DFT results

r2SCAN+rVV10 on r2SCAN geometries run on initially bare Mo(100), then modified (added F: 15.2 per nm²), recoil ejection of F from the surface, kick along the outward normal to the F atom, which has 2 F-Mo bonds to the surface and is outermost, 0.79 nm² cell at 0 K (remark: the same calculation in r2SCAN missed its lab check on differences between elements' cohesive energies) finished: energy required to fully detach neutral F without re-optimisation of any atomic positions = 4.82 eV
RPBE//r2SCAN+rVV10 run on Ru(10-10) + 6.5 Cl nm⁻² (terrace), etch step *RuOCl + *Cl → RuOCl2(g) (the Ru is an adatom, and takes Cl from the terrace), periodic surface cell, 0.92 nm² in area (remark: not checked against measurements; its electronic state is in doubt; r2SCAN+rVV10's magnetism here may be an artefact; the open-shell product is less sure) finished: reaction energy to the separated products = 2.71 eV, E_des of the gaseous product = 2.40 eV, desorption energy of the gaseous product from its lowest adsorbed form found = 2.84 eV
LAK on r2SCAN geometries run on amorphous Ga-Zn oxide (Ga:Zn = 2:1), Ga atom (with a share of the trapped electrons; neighbours O at 1.87, 1.91 and 1.91 Å; nearest metal Ga at 2.52 Å; 2.47 Å from the defect) at interstitial H (charge -1; as a hydroxyl; nearest metals Zn at 2.3 Å, Ga at 2.5 Å, Ga at 3.1 Å, Zn at 3.4 Å and Ga at 3.4 Å) (remark: such values missed their lab check; a learned potential made the glass; metals trap two of the electrons) finished: ⁷¹Ga quadrupolar coupling constant C_Q = -18.2 MHz, asymmetry ηQ of the quadrupole coupling tensor = 0.55
harmonic transition-state theory on RPBE//rev-vdW-DF2 run on dissociation of adsorbed SiH3Cl into adsorbed SiH3 and adsorbed Cl on Si-terminated MnP-type RhSi(011) (axes b < a < c) precovered with 12.6 Si atoms/nm², slab area 1.58 × 10⁻¹⁴ cm² per cell (remark: the search may have missed a lower arrangement of the layer; the reactant is unbound in this method, so this means little) finished: base-10 logarithm of the forward reaction rate constant in s⁻¹ at 200 °C = 4.1, base-10 logarithm of the forward reaction rate constant in s⁻¹ at 300 °C = 5.4, base-10 logarithm of the forward reaction rate constant in s⁻¹ at 400 °C = 6.3
r2SCAN on r2SCAN+rVV10 geometries run on hydroxylated bixbyite In2O3(111), with 3.4 bridging OH per nm², surface In atom (bonded to 5 O, and to N of the adsorbate; 1.1 Å below the adsorbate-free surface's top heavy atom; one of 2 alike) beside the adsorbed product of the step O-H* + Ti(NMe2)4 → O-Ti(NMe2)3* + HNMe2, coverage 0.56 per nm² (remark: the product may have lower forms) finished: ground-state QTAIM charge of In = 1.89 e, atoms-in-molecules (AIM) charge on In with the core vacancy present and its charge counted = 2.30 e, max–min spread in initial-state In 3d5/2 chemical shifts among like atoms = 0.09 eV
r2SCAN+rVV10 with HSE06 band edges run on galena (lead monosulfide), germanium dopant on a sulfur site (GeS) (remark: spin-orbit coupling matters here, and is left out; a lower state may be missing; this method missed its lab check) finished: E(−/2−) - E_VBM = 0.20 eV, E_CBM - E(−/2−) = 0.60 eV
DFT-r2SCAN run on amorphous In-Ga-Zn-O (In:Ga:Zn = 1:1:2), O atom (bonded to 1 In and 2 Zn; 1.73 Å from the defect) at interstitial H (charge +1; as a hydroxyl; nearest metals Zn at 2.5 Å, Zn at 2.5 Å, In at 2.7 Å, In at 2.7 Å and In at 2.7 Å) (remark: such values missed their lab check; a learned potential made the glass; includes a lasting rearrangement of the glass) finished: electric quadrupole coupling constant C_Q of the O-17 nucleus = 3.74 MHz, asymmetry ηQ of the quadrupole coupling tensor = 0.15
DFT-HSE06 run on O_i near the a-HfO2/a-InGaZn4O7 interface, on the a-InGaZn4O7 side, 1.0 Å from interface 2, bonds: 2 O at charge +2, 2 Hf and 1 Zn at charge -2 (remark: one site in one model; a metastable level; the glass itself may hold the carrier; the defect moves or rebonds away from this site; this method missed its lab check) finished: (+1/0) charge transition level above the VBM of amorphous InGaZn4O7 = 0.64 eV, CTL (+1/0) depth below the a-InGaZn4O7 CBM = 1.83 eV, (+1/0) charge transition level above the VBM of amorphous HfO2 = 0.66 eV, CTL (+1/0) depth below the a-HfO2 CBM = 4.89 eV
DD-r2SCAN run on sinoite (disilicon dinitride oxide), vanadium dopant on a silicon site, most stable geometry for each charge state (remark: not checked against measurements) finished: V_rel (q = -1, EF = VBM) = 12.2 Å³, charge-state -1 relaxation volume, Fermi level pinned to the conduction band edge = 2.1 Å³
HSE06 ΔSCF on r2SCAN+rVV10 geometries run on Si(111), with one OH on each top Si atom, O atom (in Cl2MoO2; bonded to Mo, and to 2 Si of the surface) of reacted MoO2Cl2 (split into Cl2MoO (on O) and O (on Si)), coverage 0.87 per nm² (remark: not checked against measurements; an idealized termination; other products may be lower) finished: O 1s binding energy minus that of O bonded to Mo in gaseous MoO2Cl2 = -2.33 eV
DFT-r2SCAN run on amorphous In-Ga-Zn-O (In:Ga:Zn = 1:4:1), O atom (bonded to 2 Ga and 1 Zn; 2.67 Å from the defect) at interstitial H (charge -1; as H on metal; nearest metals Ga at 1.6 Å, Zn at 1.8 Å, Ga at 2.8 Å, Ga at 2.9 Å and In at 3.1 Å) (remark: not checked against measurements; a learned potential made the glass; usually not the lowest form at this charge; includes a lasting rearrangement of the glass; without the cell's charged background, about 0.2 eV higher per unit of positive charge; with the core hole its sign may differ) finished: initial-state chemical shift of the O 1s binding energy from its mean in the defect-free film = 0.03 eV, defect-induced initial-state shift in the O 1s binding energy of the same atom = -0.05 eV
DFT-r2SCAN run on cubic ruthenium monoaluminide (space group Pm-3m), vanadium diffusion by exchange with a vacancy, from substitutional V on the Ru sublattice plus an Ru vacancy, the most stable pair having V on an Al site finished: Bader atomic charge of vanadium in the transition-state configuration = 1.02 e, local magnetic moment on V in the transition state = 0 μ_B, defect relaxation volume in the saddle-point configuration = 5.7 Å³, closest V-Ru contact in the saddle-point configuration = 2.29 Å, closest V-Al contact in the saddle-point configuration = 2.74 Å
harmonic transition-state theory on RPBE//rev-vdW-DF2 run on reaction Cu(dmap)2* → Cu(CH3N(CH3)CH2CH(CH2)O)(dmap)* + H* on Al-terminated θ-CuAl2(001) precovered with 2.7 C2H5 per nm², 1.83 nm² cell, dmap: 1-dimethylamino-2-propoxide (remark: the surface itself rearranges; may be too fast, as any rise to the separated fragments isn't counted) finished: log10 of the unblocked reaction probability per gas-surface encounter at 300 °C (no blocking by the layer) = -6.4
DFT-HSE06 run on Ga dangling bond (backed by two As and one O) with Mg in place of the Ga near the interface of Al2O3 on cation-terminated In0.5Ga0.5As(001), 0.3 Å from interface 2 on the In0.5Ga0.5As side, bottom cation-terminated In0.5Ga0.5As(001) surface in contact with Al2O3 (remark: one site in one model; the defect moves or rebonds away from this site) finished: integrated spin density in charge state 0 = 0.00 μ_B, Mg–O bond length, the shortest bond of the Mg atom, in charge state 0 = 1.941 Å, IAO-based partial atomic charge on Mg at total charge 0 = 1.55 e
RPBE at r2SCAN's lattice run on zincblende indium monophosphide (space group F-43m), vacancy–carbon defect pair (VP–CP), charge 0, C1 symmetry, local vibrational mode: the 2nd highest of 3 finished: harmonic vibrational frequency (64-site supercell, single k-point) = 524 1/cm
ωB97M-V//ωB97X-D3(BJ) run on gas-phase abstraction W((CH3)3CN)2(N(CH3)2)2 + H → W(CH3C(CH2)(CH3)N)((CH3)3CN)(N(CH3)2)2 + H2 (remark: this method missed its lab check on transition metals' reaction enthalpies) finished: enthalpy of reaction at 298 K = -0.7 kJ mol⁻¹, Gibbs free energy change for the reaction at 100 °C and 1 bar = -13.1 kJ mol⁻¹, Gibbs free energy change for the reaction at 200 °C and 1 bar = -16.8 kJ mol⁻¹, Gibbs free energy change for the reaction at 300 °C and 1 bar = -20.6 kJ mol⁻¹, Gibbs free energy change for the reaction at 400 °C and 1 bar = -24.5 kJ mol⁻¹
optB88-vdW//rev-vdW-DF2 run on OH(ads) → H(ads) + O(ads) on Rh(211) at 7.5 nm⁻² C precoverage, slab area 1.07 × 10⁻¹⁴ cm² per cell (remark: the same calculation in rev-vdW-DF2 missed its lab check on clean surfaces' barriers; the surface itself rearranges; the search may have missed a lower arrangement of the layer; may include a further rebuilding of the surface) finished: ETS − EIS, with the adsorbed reactant as initial state = 1.32 eV, transition-state energy relative to the separately adsorbed products = 1.18 eV, change in apparent activation energy relative to the clean surface, both measured from the gas phase = 0.62 eV
LAK on r2SCAN geometries run on amorphous indium zinc oxide with an atomic In:Zn ratio of 1:3, Zn atom (bonded to 4 O; 3.67 Å from the defect) at interstitial H (charge -1; as a hydroxyl; nearest metals Zn at 2.3 Å, Zn at 2.4 Å, Zn at 2.5 Å, Zn at 2.5 Å and Zn at 2.5 Å) (remark: such values missed their lab check; a learned potential made the glass; it may ionize in a larger cell; metals trap two of the electrons, and in HSE06 such forms are almost never as stable as charge +1) finished: C_Q (e²qQ/h) of ⁶⁷Zn = 18.1 MHz
HISS run on near-interfacial V_Si center in a HfSiO4-on-Si(001) stack, 0.4 Å into the Si from interface 1, the upper (001) face of Si against HfSiO4, at a site bonded to 2 O + 2 Si (remark: one site in one model; a metastable level in HSE06; includes a wider rearrangement of the stack; not converged with the cell's size; the same calculation in HSE06 missed its lab check) finished: -1/-2 trap level above the silicon valence band edge = 1.23 eV
DFT-r2SCAN run on monoclinic ZrO2 (space group P21/c), Se on O's site, charge +2, on the O site with 3 Zr at 2.05 to 2.16 Å (remark: such values missed their lab check, which had only other elements) finished: initial-state Zr 3d core-level shift ΔEB with respect to the perfect crystal for the atom at 2.3 Å from the defect centre = 0.26 eV, initial-state Zr 3d core-level shift ΔEB with respect to the perfect crystal for the atom at 2.4 Å from the defect centre = 0.36 eV, initial-state Zr 3d core-level shift ΔEB with respect to the perfect crystal for the atom at 2.6 Å from the defect centre = 0.58 eV, initial-state Zr 3d core-level shift ΔEB with respect to the perfect crystal for the atom at 3.2 Å from the defect centre = 0.35 eV, initial-state Zr 3d core-level shift ΔEB with respect to the perfect crystal for the atom at 3.9 Å from the defect centre = 0.52 eV
DFT-r2SCAN run on amorphous indium gallium oxide with an atomic In:Ga ratio of 2:1, O atom (bonded to 3 In and 1 Ga; 2.95 Å from the defect) at interstitial H (charge +1; as a hydroxyl; nearest metals In at 2.3 Å, In at 2.5 Å, In at 2.8 Å, In at 2.8 Å and In at 2.8 Å) (remark: such values missed their lab check; a learned potential made the glass) finished: electric quadrupole coupling constant C_Q of the O-17 nucleus = 3.31 MHz, asymmetry ηQ of the quadrupole coupling tensor = 0.88
r2SCAN ΔSCF run on 4H-SiC (space group P63mc), Mg on Si's site next to a vacancy of C, 4H polytype, charge 0, on the C site with 4 Si at 1.88 to 1.90 Å and the Si site with 4 C at 1.88 to 1.89 Å, atom: Si with 3 C at 1.85 to 1.86 Å, 2.0 Å from the defect (remark: such values missed their lab check; the frozen core may make Si's shifts 10 to 20% too large) finished: Si 2p core-level shift relative to the same site in the perfect crystal = 0.25 eV, Si 2p core-level binding energy shift relative to the average over Si sites in the perfect crystal = 0.23 eV, Si 2p BE shift due to initial-state effects, relative to the same lattice site in the pristine bulk = 0.73 eV, final-state contribution to the Si 2p core-level shift relative to the same site in the perfect crystal = -0.48 eV
DFT-r2SCAN run on Hf at the coincidence interface of Mo(110) with β-Si3N4(0001), one solute atom per 1.05 nm², matched at 15:2 surface cells, rotated by 19.5°, Si3N4 strained by 3.6% and 1.5% (remark: this method missed its lab check; an idealized interface, with no sites tried inside the Si3N4; the fracture surfaces are metastable) finished: Rice-Wang change in work of separation per solute atom, solute on the Mo fracture surface (negative if embrittling) = 0.51 eV, W_sep(segregated) − W_sep(clean), solute on the Mo free surface = 0.08 J m-2
HSE06+rVV10 on r2SCAN+rVV10 geometries run on one V atom on free-standing monolayer 1H-MoTe2 with one Te vacancy in the upper face (remark: not checked against measurements; the top is a crossing of two electronic states; from below, a trap on the path costs more to leave; assumes that the spin changes freely; leaving the opening costs more) finished: Eb(top→bottom) through the sheet, referenced to the landing site = 1.97 eV